| Formula | Symmetry | Case | Method | Remark | Result | experiment |
|---|---|---|---|---|---|---|
| Li2FeCoO4 | C2/m, no. 12 | (0 1 0) slab, slab thickness = 4.2 Å | PBEsol | - | magnetic moment 0.71 μB per atom | - |
| In2PAs | P3m1 | (11-20) surface, 8.4 Å film | optB88-vdW | - | electron affinity 4.12 eV | - |
| SrSbSe2F | P4/nmm, no. 129 | - | PET-MAD-S 1.6+D3(BJ) (machine-learned potential) | - | formation energy -1.93 eV per atom | - |
| 2H-SiC | P63mc, no. 186 | - | HSE06@PBE | - | calculated band gap 3.20 eV | band gap = 3.3 eV (2H, indirect) |
| Ag | R-3m | (11-20) surface, 4.3 Å film | WC | - | calculated band gap 0.00 eV | bulk Ag (Fm-3m): band gap = 0 eV (a metal, no gap) |
| Li5In4 | P-3m1 | Pb substituting for In (next to 3 In and 11 Li), 1 in 16 | PBEsol | - | lattice constant a 4.737 Å; lattice constant c 8.770 Å; mean distance from the doped site to its 14 nearest neighbours 3.152 Å; change in volume per atom 1.017 % | - |
| Sn2SSe | Pmc21, no. 26 | isolated sheet, 2-layer stack | rev-vdW-DF2 | doubtful | ionization energy 4.64 eV | - |
| MgSnSTe | R3m, no. 160 | (11-20) slab, slab thickness = 10.1 Å | PBE | doubtful: it includes the strain energy of another functional's geometry | surface energy 0.30 J/m² | - |
| Cu | - | slab model of the (110) surface, thickness ~10 Å, Ni replacing the outermost Cu atoms | LDA | doubtful | work function 4.39 eV | - |
| Al5N2P2As | R3m, no. 160 | neutral copper at an interstitial site, supercell size: 30 atoms | PBEsol | - | density of states within about 0.4 eV of the Fermi level 0.143 states/eV per atom | - |
| L12 PrPt3 | Pm-3m | - | PET-OMat-S (machine-learned potential) | - | formation energy -0.81 eV per atom | - |
| SnSiO4 | Pmn21, no. 31 | (1 0 0) slab, slab thickness = 9.0 Å | HSE06@PBE | - | ionization energy 7.73 eV | - |